Computed values

When Ba3BPO7 (space group P63mc) (uniaxial [0001] strain of +1.5%, laterally clamped) is calculated with PBE, the ΔE vs. the undeformed cell is 1.206 meV per atom and the stress along the uniaxial loading direction (positive for tension) is 1.513 GPa.